{"compound": "ScTeCl", "system": "sheet", "method": "PBE", "electron affinity (EA) [eV]": 4.90}